Calculated properties

Na2Ni2C6O15 [R-3c] was studied in r²SCAN+U, where its atomic volume equals 11.7 A^3/atom. K4NaInS4 [I222] was studied in r²SCAN+rVV10, where its atomic volume equals 28.8 A^3/atom. AgFeSe2 [Ibam] was studied in DFT (r2SCAN), where its atomic volume equals 23.5 A^3/atom. In2TiO3 [Pnma] was studied in DFT (r2SCAN), where its atomic volume equals 17.8 A^3/atom. Within DFT (r2SCAN), Mn2Ni3Sn2 [P-4m2] is found to have an atomic volume of 15.1 A^3/atom. LiSrCaAlO4 [P21] was studied in r²SCAN+rVV10, where its atomic volume equals 12.9 A^3/atom. Within r²SCAN+U+rVV10, Cu3TiO4 [P2/m] is found to have an atomic volume of 11.3 A^3/atom. Within DFT (r2SCAN), K4Mn15S21 [C2/m] is found to have an atomic volume of 19.5 A^3/atom.